First-principles data

otherwise H-terminated Ge(001)-(2×1), reaction SiH2Cl2(g) → SiH2Cl* + Cl* (dissociative adsorption) at the two atoms of one dimer (bare Ge and bare Ge), 2.56 nm² supercell by transition-state theory on RPBE//r2SCAN+rVV10 (remark: r2SCAN+rVV10 missed its lab check on barriers) -> log10 of the reaction rate per free site in s⁻¹ from the gas at 1 Torr and 300 °C -4.3, log10 of the reaction rate per free site in s⁻¹ from the gas at 1 Torr and 400 °C -3.4, log10 of the reaction rate per free site in s⁻¹ from the gas at 1 Torr and 500 °C -2.8